Formula & Case & Functional & Remark & Result \\
\hline
hydroxylated α-cristobalite SiO$_{2}$(101) (single silanols, 4.9 OH/nm²) & band of the Si-O stretch of OH bonded to Si (mixed with the bend of OH bonded to Si; motion of the slab's own bonds; 5 modes per cell) at the reacting site before the step O-SiMe3* + HfCl4 → O-HfCl3* + SiMe3Cl (earlier: SiMe3(NMe2) binds at O-H and loses NMe2 as HNMe2), in-plane cell area of 1.6 nm² & DFT-PBEsol & not checked against measurements; rough, from few k-points & sum of the two in-plane components of the infrared intensity per cell 490 km/mol \\
Si(110):H with one H on every atop site & band of the antisymmetric C-H stretch of CH3 bonded to Si (6 modes per cell) at the reacting site after the step Si-H* + SiMe3(NMe2) → Si-SiMe3* + HNMe2, in-plane cell area of 1.3 nm² & r2SCAN+rVV10 & not checked against measurements; the product may have lower forms & infrared band strength per cell for out-of-plane polarisation 13 km/mol \\
aminated m-HfO$_{2}$(001) carrying 3.8 μ2-NH$_{2}$ and 3.8 μ2-OH per nm² & band of the N-H stretch of NH bonded to two Hf and Mo (one mode per cell) at the reacting site after the step N-H* + MoO2Cl2 → N-MoO2Cl* + HCl, in-plane cell area of 1.1 nm² & r2SCAN+rVV10 & not checked against measurements; the product may have lower forms & infrared band strength per cell for out-of-plane polarisation 0.9 km/mol \\
Si$_{3}$N$_{4}$ (amorphous, surface NH$_{2}$: 4.3 nm⁻², surface NH: 4.3 nm⁻²) & band of the bend of NH bonded to two Si (one mode per cell) at the reacting site before the step N-H* + SiMe3(NMe2) → N-SiMe3* + HNMe2, in-plane cell area of 1.2 nm² & rev-vdW-DF2 & not checked against measurements; one small patch, and a learned potential made the glass & infrared band strength per cell for out-of-plane polarisation 1.2 km/mol \\
amorphous InGaZnO$_{4}$ with a surface OH density of 6.9 nm⁻² & band of the O-H stretch of OH bonded to two Zn (one mode per cell) at the reacting site before the step O-H* + SiH3(NiPr2) → O-SiH3* + HNiPr2, in-plane cell area of 1.2 nm² & rev-vdW-DF2 & not checked against measurements; one small patch, and a learned potential made the glass & infrared band strength per cell for out-of-plane polarisation 19 km/mol \\